DFT results

Ta2Pt2Se5Te3 (space group P3m1), P substituting for Se (site 5 of 5), 1 in 20 / rVV10 / substitutional energy 0.39 eV
LiInS2 (space group Pna21), (100) surface, 3.4 Å film / HISS / computed bandgap 4.01 eV [measured: bulk LiInS2 (orthorhombic, Pna21): band gap 3.57 eV]
trigonal Au3Bi5Sb (space group P31m, trigonal) / DFT (r2SCAN) / N(E) within ~0.4 eV of EF 0.480 states/eV per atom
LiAlMo2O8 (space group P-1), Ta substituting for Mo (site 1 of 2), 1 in 8 / PBEsol+U / total spin magnetic moment of the cell 1 μ_B / highest spin magnetic moment among all atomic sites 0.660 μ_B